MnB in Cmcm, (100) surface, 4.4 Å film | SOGGA (remark: doubtful: it includes the strain energy of another functional's geometry) | specific surface energy 4.18 J m-2
CrMn2Si in P4/mmm, (110) surface, 3.9 Å film | r²SCAN (remark: doubtful) | electronic DOS in a window of about ±0.2 eV centered on the Fermi energy 0.670 states/eV per atom | spin polarisation near the Fermi level -27.41 % | highest spin magnetic moment among all atomic sites 3.273 Bohr magnetons
AgTlO2 (11-20) in R-3m, 6.9 Å thin film | PBEsol | ionization potential (IP) 5.33 eV
Ag2Al in Cm, (010) surface, 5.8 Å film | HISS (remark: doubtful) | electronic DOS in a window of about ±0.2 eV centered on the Fermi energy 0.211 states/eV per atom
Pb2TiNbO6 in P4/mmm | TM | electronic DOS in a window of about ±0.4 eV centered on the Fermi energy 0.269 states/eV per atom
La3Ag2NiGa3 in P-62m | SevenNet-l3i5 (machine-learned potential) | enthalpy of formation -0.48 eV atom⁻¹
BaInGa2Ge in C2 | r²SCAN | electronic DOS in a window of about ±0.4 eV centered on the Fermi energy 0.311 states/eV per atom
Sc4RhNi2 in R-3m, (0001) surface, 21.6 Å film | LDA | work function Φ 2.05 eV
NaLiBeGeSe4 in I-4 | PBEsol | density ρ 3.907 g cm⁻³ | mean nearest-neighbor separation 2.379 Å | lattice parameter along the a axis 6.275 Å | c 9.229 Å | mean nearest-neighbour (NN) distance of sodium for a coordination number of 4 2.833 Å | mean nearest-neighbour (NN) distance of lithium for a coordination number of 4 2.642 Å
SrV4O10 in P-1 | HSE06 | calculated occupied-unoccupied gap 2.686 eV | highest spin magnetic moment among all atomic sites 0.759 Bohr magnetons
Zr2NbIn in P4/mmm | HSE06 (remark: doubtful: it includes the strain energy of another functional's geometry) | enthalpy of formation -0.21 eV atom⁻¹
CoSiGe in F-43m | RPA@r2SCAN | excess enthalpy over a mechanical mixture of Fm-3m CoSi2 and Fm-3m CoGe2 34.71 meV/atom
ordered InTe0.5Se0.5 in P-3m1, sheet, 2-layer-thick film | r2SCAN+rVV10 | ionization potential (IP) 5.77 eV
Ba2Sr2Ga12Al3In in I4mm | PET-OMat-S (machine-learned potential) | isotropic aggregate V_S 2.118 km s⁻¹ | θ_D from the mean sound velocity 246.4 K
Sr3LaPd4 in P4/mmm | r²SCAN | lattice parameter along the a axis 3.696 Å | c 14.87 Å
TaVMoC2 in R3m, Vac_Mo^× center, vs. pure elements, 35 atoms/cell | PBEsol | formation energy 3.23 eV